Within TASK, an O vacancy with added H and F near the interface of nitrided SiO2 on the polar faces of 4H-SiC (0.9 Å into the amorphous SiO2 from interface 1, the Si face, (0001), of 4H-SiC against nitrided SiO2) (remark: one site in one model; the same calculation in HSE06 missed its lab check) is found to have an E(+2/0) − EV in terms of the 4H-SiC valence band edge of 0.13 eV.